DFT results

Formula, Space group, Case, Theory, Remark, Result
MoSi2Ti2, P4/mbm, -, r2SCAN meta-GGA, -, average energy of a set of vacancies 2.58 eV
CdZn2BeS4, Pmn21, P on S's site, "the study of a defect (r2SCAN, against HSE06's band edges, with one trapped carrier's self-interaction removed)", -, E_f(defect) at EF = (EV + EC)/2 for the most favorable chemical potentials 0.90 eV
FeWN2, P63/mmc, (10-12) surface, r2SCAN meta-GGA, perhaps lowered by a distortion, surface energy per unit area 2.32 J/m²
O11Ta2Te2, P-1, neutral O vacancy defect (VO), r2SCAN meta-GGA, -, total magnetic moment difference (cell with one vacancy minus perfect cell) 0.00 μ_B